Computed values

ZrCd (P4/nmm) | r2SCAN+SOC | average DOS within approximately ±0.2 eV of the Fermi level 0.693 states/eV per atom | average Fermi velocity 4.004 10⁵ m/s
Pt₇Cu₅ (C2), Ni_Pt (site 3 of 5), on 1 of 21 sublattice sites | HSE03 | average DOS within approximately ±0.4 eV of the Fermi level 0.648 states/eV per atom
Ti₄Co₅Ag (101) (P4/mmm), thickness t = 11.7 Å | r2SCAN (remark: doubtful) | average distance from each atom to its closest neighbor 2.478 Å | slab thickness between the outermost nuclei 11.34 Å | smallest interatomic separation 2.322 Å
calcium metagermanate (CaGeO₃) (R3̄), v_Ge⁰, vs. pure elements, 40 atoms/cell | r2SCAN | formation energy E_f 11.2 eV
CuZrP₂ (P4/nmm), Au_Cu, on 1 of 8 sublattice sites | r2SCAN | average DOS within approximately ±0.4 eV of the Fermi level 0.273 states/eV per atom
Zr₄Co₇Ge₆ (Im3̄m), v_Co⁰ (4-fold site), vs. pure elements, 34 atoms/cell | MACE-MPA-0 (machine-learned potential) | formation energy E_f 1.3 eV
H₂CoO₂ (P3̄m1), atomically thin sheet, 4 layers thick | LDA | calculated electronic band gap 0.0 eV
Bi₃GaO₆ (P2₁/c) | HSE06 (remark: doubtful: it includes the strain energy of another functional's geometry) | formation energy from the elements -1.2 eV atom⁻¹